formula, symmetry, case, method, remark, result
amorphous In-Ga-Zn-O (In:Ga:Zn = 4:2:3), -, "O atom (bonded to 2 In and 1 Zn; 2.51 Å from the defect) at an O vacancy (charge +2; the missing O was bonded to 2 In and 2 Ga; nearest metals Ga at 2.3 Å, In at 2.3 Å, Ga at 2.6 Å, In at 2.6 Å and In at 3.4 Å)", LAK on r²SCAN geometries, such values missed their lab check; a learned potential made the glass, quadrupole coupling C_Q of ¹⁷O 6.22 MHz
wurtzite AlN with Sc on 16.7% of the cation sites, -, "(0001) film at -3% biaxial strain, one quasi-random Al40Sc8N48 cell, uniform polarization reversal through the layered hexagonal structure", PBEsol, not checked against measurements, "switching barrier 540.8 meV per formula unit; energy of the reversed state relative to the start, with the dopants left in place 1.3 meV per formula unit"
the gas-phase ion-pair formation e⁻ + ZrCl(NH2) → ZrCl⁺ + NH2⁻ + e⁻, -, -, CCSD(T)//ωB97X-D3(BJ), not checked against measurements; a ground state's spin is unsure, thermochemical threshold energy at 0 K 10.34 eV
Co, P63/mmc, "open step along [1-100] on the (0001) surface, unreconstructed, one layer high, from the vicinal (11-28) surface with terraces 4.9 Å wide, mean of two alternating steps, mean over the Co atoms with 10 neighbours within 2.92 Å", PBEsol, -, outward displacement from the bulk site (normal to the vicinal surface) 0.04 Å; mean change in its bond lengths from the bulk -0.3 %; centre of its occupied d states (relative to the Fermi level) -2.09 eV; atomic magnetic moment 1.65 μB